First-principles data

ZrHfCS in R3m, rhombohedral, (11-20) facet, 10.1-Å-thick slab
functional: r²SCAN+rVV10
density of states N(E) averaged over approximately EF ± 0.2 eV: 0.394 states/eV per atom

GaIn2Mg5 in I4/mmm, tetragonal, (100) facet, 11.1-Å-thick slab
functional: r²SCAN+SOC
remark: doubtful
density of states N(E) averaged over approximately EF ± 0.2 eV: 0.436 states/eV per atom

η-Sn4Au in Ccce, orthorhombic, (010) facet, 5.9-Å-thick slab
functional: HSE06
remark: doubtful
density of states N(E) averaged over approximately EF ± 0.2 eV: 0.419 states/eV per atom

Zr3N in R-3c, rhombohedral
functional: HSEsol
density of states N(E) averaged over approximately EF ± 0.2 eV: 0.603 states/eV per atom

InNiRhMg in F-43m, cubic
functional: BLYP
density of states N(E) averaged over approximately EF ± 0.2 eV: 0.560 states/eV per atom
mean Fermi velocity ⟨vF⟩: 4.588 10⁵ m/s

La4Sr in I4/mmm, tetragonal, (110) facet, 7.8-Å-thick slab
functional: PBEsol
remark: doubtful
density of states N(E) averaged over approximately EF ± 0.2 eV: 1.490 states/eV per atom

ZrTi2SnSe8 in C2/m, sheet, 2 layers
functional: LDA
remark: doubtful: the cells may differ in a second way, such as a distortion that only some of them made, so their differences needn't come from the stated change
density of states N(E) averaged over approximately EF ± 0.2 eV: 0.202 states/eV per atom

GaCu4Pt in P-3m1, trigonal, (10-10) facet, 3.6-Å-thick slab
functional: SG4
density of states N(E) averaged over approximately EF ± 0.2 eV: 0.487 states/eV per atom

Mg3La2Pd2 in C2/m, (100) surface, 9.6 Å film
functional: r2SCAN
density of states N(E) averaged over approximately EF ± 0.2 eV: 0.684 states/eV per atom

Pu in Fddd, (010) surface, 4.1 Å film
functional: optB86b-vdW
density of states N(E) averaged over approximately EF ± 0.2 eV: 3.776 states/eV per atom

Al5Co4Nb in P4/mmm, tetragonal, (110) facet, 8.0-Å-thick slab
functional: MS1
density of states N(E) averaged over approximately EF ± 0.2 eV: 0.655 states/eV per atom

BaAuNiSn2 in P4/nmm
functional: LDA
remark: doubtful
density of states N(E) averaged over approximately EF ± 0.2 eV: 0.531 states/eV per atom

BiAgSr in R-3m, rhombohedral, (11-20) facet, 10.0-Å-thick slab
functional: optPBE-vdW
density of states N(E) averaged over approximately EF ± 0.2 eV: 0.257 states/eV per atom

ZnRh3Nb2 in P4/mmm, tetragonal, (110) facet, 6.1-Å-thick slab
functional: r2SCAN
density of states N(E) averaged over approximately EF ± 0.2 eV: 0.821 states/eV per atom

ZrFe2Si2 in I4/mmm, tetragonal, (100) facet, 3.8-Å-thick slab
functional: PBEsol
density of states N(E) averaged over approximately EF ± 0.2 eV: 0.878 states/eV per atom
spin polarisation in the vicinity of the Fermi level: -19.22 %
maximum spin magnetic moment on a single atom: 1.417 Bohr magnetons

ScMg4Se5 in I4/mmm, tetragonal, (001) facet, 13.7-Å-thick slab
functional: r2SCAN
density of states N(E) averaged over approximately EF ± 0.2 eV: 0.261 states/eV per atom